Calculated properties

DD-r²SCAN run on 4H-carborundum in P6_3mc, No. 186, Te–vacancy defect pair (Te(Si)–V(Si)), in the lowest form on its migration path (remark: a rival form or path lies close; the supercell may bias an open shell's anisotropy; not checked against measurements) finished: lowest diagonal component of the elastic dipole tensor in its principal axes, for charge state +1 and a Fermi level at the valence band edge (positive if it swells the crystal) = -17.9 eV, median eigenvalue of Pij for q = +1 and EF = Ev (positive = lattice expansion) = 2.3 eV, elastic dipole tensor, max. principal value (q = +1, EF at VBM, > 0 for expansion) = 12.7 eV
HSE06-D3//r²SCAN+rVV10 run on adsorbed CF3COOH on Si(111):H with every surface Si site bearing one H, coverage 0.87 per nm², intact (remark: not checked against measurements; at best metastable, as a reacted form is lower in r2SCAN+rVV10) finished: electronic adsorption energy ΔE_ads, exothermic negative = -0.27 eV
r²SCAN+rVV10//rev-vdW-DF2 run on ligand dissociation step Al(L)Cl* → AlCl* + L* (L = N,N'-dimethylacetamidinate) on the Al/Rh-terminated RhAl(110) slab, Me-amd: N,N'-dimethylacetamidinate (remark: the same calculation in rev-vdW-DF2 missed its lab check) finished: transition-state energy relative to the adsorbed reactant = 0.31 eV
rev-vdW-DF2//r²SCAN+rVV10 run on CF2 adsorption on AlN(0001) covered by NH2 on 0.75 and NH3 on 0.25 of the top Al atoms, coverage 1.00 per nm², intact (remark: not checked against measurements; the slab has an unscreened polarization field; at best metastable, as a reacted form is lower in r2SCAN+rVV10) finished: electronic adsorption energy ΔE_ads, exothermic negative = -0.24 eV
r²SCAN-D4//ωB97X-D3(BJ) run on gas-phase ion-pair formation e⁻ + Mo(PhEt) → Mo⁻ + PhEt⁺ + e⁻, PhEt: ethylbenzene (remark: not checked against measurements) finished: minimum energy thermochemically required for the reaction at 0 K = 8.85 eV
rev-vdW-DF2//r²SCAN+rVV10 run on amorphous Ta2O5 with 4.7 OH per 100 Å² of surface, reaction Ru(PhEt)(Et-chd) → RuC8H12* + C8H10* (Ru(PhEt)(Et-chd) = (1-ethyl-1,4-cyclohexadiene)(ethylbenzene)ruthenium), 1.27 nm² cell (remark: r2SCAN+rVV10 missed its lab check on barriers; a lower path may exist; crowded by its periodic images; one patch of a glass that a learned potential made; the saddle may be that of another motion; the slab has a lower form) finished: activation barrier from the adsorbed state = 1.71 eV, transition-state energy relative to the separated reactants = 0.46 eV
harmonic transition-state theory on rev-vdW-DF2 run on MoO(NH)Cl2* dissociation to MoONCl2* and H* on the Mo/N termination of β-Mo2N(001) (remark: this method missed its lab check on barriers) finished: log10(kf/s⁻¹) at 200 °C = 1.9, log10(kf/s⁻¹) at 300 °C = 3.8, log10(kf/s⁻¹) at 400 °C = 5.2, log10(k_rev/s⁻¹) at 300 °C, per site at unit coverages = 3.4
HSE06 run on MoIr3 in P63/mmc (remark: not checked against measurements) finished: ballistic conductance per unit area across the (0001) plane = 0.745 ×10¹⁵ S/m², ballistic conductance per unit area across the (10-10) plane = 0.735 ×10¹⁵ S/m², ballistic conductance per unit area across the (11-20) plane = 0.730 ×10¹⁵ S/m², ballistic conductance per unit area across the (10-11) plane = 0.824 ×10¹⁵ S/m², average Sharvin conductance per unit area over all plane orientations = 0.784 ×10¹⁵ S/m²
PBE0-D3(BJ) run on gas-phase reaction SiMe3(NMe2) + H2O → SiMe3(OH) + HNMe2 (remark: not checked against measurements; the barrier from the reactants' complex may be much higher) finished: enthalpy of activation, ΔH‡, at T = 298 K for a single step, with separated reactants as the zero of enthalpy = 76.0 kJ mol⁻¹, entropic term ΔS‡ of the one-step barrier at 298 K and 1 bar, measured from separated reactants = -161 J/(mol K)
r²SCAN-D4//PBE0-D3(BJ) run on gaseous Ru(tfac)2, tfac: trifluoroacetylacetonato finished: relative energy of the singlet state with respect to the triplet = 64.0 kJ mol⁻¹
LAK on r²SCAN geometries run on amorphous oxide with a metal composition of In:Ga:Zn = 10:1:1, O atom (bonded to 4 In; 3.52 Å from the defect) at an O vacancy holding two H (charge +2; as one H on metal and a hydroxyl; the missing O was bonded to 4 In; nearest metals In at 2.1 Å, In at 2.2 Å, In at 2.3 Å, In at 2.3 Å and In at 3.4 Å) (remark: such values missed their lab check; a learned potential made the glass) finished: oxygen-17 quadrupolar coupling C_Q = 1.98 MHz
LAK on r²SCAN geometries run on amorphous InGaZnO4, In atom (neighbours O at 2.01, 2.11, 2.20, 2.22 and 2.30 Å; nearest metal Ga at 3.13 Å; 4.67 Å from the defect) at an O vacancy (charge +1; the missing O was bonded to 1 In, 1 Ga and 1 Zn; nearest metals Ga at 1.9 Å, Zn at 2.3 Å, In at 2.5 Å, Zn at 3.2 Å and In at 3.4 Å) (remark: not checked against measurements; a learned potential made the glass; it may ionize in a larger cell; the isotropic part lacks core polarization; this form is never the stable one in HSE06) finished: Fermi contact term for ¹¹⁵In = 153 MHz, ¹¹⁵In A-tensor principal value (smallest by absolute value) = 148 MHz, intermediate-magnitude principal value of the ¹¹⁵In hyperfine tensor = 149 MHz, principal ¹¹⁵In hyperfine coupling constant of greatest magnitude = 161 MHz